Simulation summary

Crystal, Space group, Method, Mass per unit volume [g/cm^3], Cohesive energy [eV atom⁻¹], D(E_F) [per eV per atom]
Ti3HgB2F2, "P3m1, No. 156", r²SCAN+rVV10, 6.79, 5.34, 0.196